Computed values

* elementary step *SiFI₂ → *SiI₂ + *F on tetragonal-phase MoSi₂(110) with mixed Mo/Si termination: rev-vdW-DF2 breaking F-Si bond distance at the TS 2.45 Å, ν‡ (magnitude of the imaginary frequency, fixed slab) 164 cm⁻¹, net Bader charge on the adsorbate in the activated complex -0.76 e, zero-point energy correction to the forward activation energy -0.03 eV